DFT results

monoclinic ZrO2 (P21/c), W on Zr's site, charge 0, spin 1, about C1 symmetry, nucleus: O with 1 W at 2.15 Å and 3 Zr at 2.16 to 2.27 Å, 2.15 Å from the atom with the most spin by r²SCAN on HSE06 geometries → eQV_zz/h at the ¹⁷O nucleus -1.90 MHz, Voronoi atomic spin population ρ 0.062 electrons
hafnium oxide (Pca21, No. 29), Ti-on-Hf substitution, charge -1, spin 1/2, about C1 symmetry, nucleus: O with 1 Ti at 2.12 Å and 3 Hf at 2.12 to 2.22 Å, 2.12 Å from the atom with the most spin by r²SCAN on HSE06 geometries (remark: the electron may be partly the host's own) → eQV_zz/h at the ¹⁷O nucleus -1.26 MHz, Voronoi atomic spin population ρ 0.011 electrons
α-alumina, Rh-on-Al substitution, charge -1, spin 1/2, about C1 symmetry, nucleus: O with 3 Al at 1.82 to 1.99 Å and 1 Rh at 2.07 Å, 2.07 Å from the atom with the most spin by r²SCAN on HSE06 geometries → eQV_zz/h at the ¹⁷O nucleus 2.64 MHz, Voronoi atomic spin population ρ 0.008 electrons